Simulation summary

| Formula | Space group | Functional | Shear modulus [GPa] | Young's modulus [GPa] |
|---|---|---|---|---|
| As2Ga2MgS4 | R-3m, No. 166 | r2SCAN+rVV10 | 22 | 55 |
| Mo2SiS6 | P-3m1 | r2SCAN+rVV10 | 37 | 91 |